DFT results

methyl-functionalized amorphous SiO₂ (model of SiOCH) with 2.8 Si-CH₃/nm² and 1.4 OH/nm², reaction O-H* + SiH(NMe2)3 → O-SiH(NMe2)2* + HNMe2 (SiH(NMe2)3 = tris(dimethylamino)silane), cell footprint 1.45 nm², gas pressure set to 10 Pa
functional: transition-state theory on ωB97M-V//r²SCAN+rVV10
remark: r2SCAN+rVV10 missed its lab check on sticking probabilities; a higher saddle may lie on the way; one patch of a glass that a learned potential made; the slab may have a lower form
log10 of the net rate per site in s⁻¹ at 150 °C, for this reaction in the absence of competing ones: 0.0
log10 of the net rate per site in s⁻¹ at 250 °C, for this reaction in the absence of competing ones: -0.6
log10 of the net rate per site in s⁻¹ at 350 °C, for this reaction in the absence of competing ones: -1.0
log10 of the net rate per site in s⁻¹ at 450 °C, for this reaction in the absence of competing ones: -1.3